DFT results

bare Si(100), with buckled dimers (p(2×2)), surface Si atom (bonded to 3 Si, and to C of the adsorbate; 0.2 Å below the adsorbate-free surface's top heavy atom) beside reacted ZnMe2 (split into CH3Zn (on Si) and CH3 (on Si)), coverage 0.85 per nm² | PBEsol ΔSCF on r²SCAN+rVV10 geometries (remark: its lab check passed, but had no case like this; other products may be lower) | binding energy Eb of the silicon 2p3/2 level with respect to the vacuum level of the surface without adsorbates (calibrated to one measured line): 104.69 eV | Si 2p3/2 binding energy shift relative to the substrate peak: 0.35 eV